Simulation summary

## Ga2Ni3Tm in P6/mmm, No. 191
DFT (PBE) results
formation energy from the elements: -0.6 eV per atom

## CdZn3O4 in Cm
SevenNet-0 (machine-learned potential) results
bulk modulus K: 122 GPa

## CoNiSi3V in R3m, No. 160
PET-OMat-S (machine-learned potential) results
lowest optical-branch frequency at the BZ center (negative for an imaginary mode): 78.99 cm^-1

## wurtzite Si0.5Ge0.5 in P6_3mc, No. 186, -2.4% strain applied along the [0001] axis
DFT (LDA) results
total energy per atom referenced to zero strain: 7.571 meV per atom
uniaxial normal stress (compression negative): -4.969 GPa